Compound, Case, Method, Remark, Result
bare ruthenium (0001) substrate, "band of the symmetric Ru-C stretch of CH2 bonded to three Ru (one mode per cell) at the reacting site after the step Me* → CH2* + H* (earlier: Me is adsorbed alone), A_cell = 1.0 nm²", r²SCAN+rVV10, not checked against measurements; the product may have lower forms, "integrated IR absorption intensity per cell, polarised along the surface normal 0.0 km/mol"
clean NiAl(110), "surface Al atom (bonded to 6 Ni and 2 Al, and to N of the adsorbate; 0.2 Å above the adsorbate-free surface's top heavy atom) beside intact adsorbed EtNH2, surface coverage 1.08 nm⁻²", RPBE ΔSCF on r²SCAN+rVV10 geometries, "its lab check passed, but had no case like this; its calibration, in a metal, may not carry over", "Al 2p3/2 binding energy (referenced to the Fermi level, calibrated to one measured line) 72.79 eV"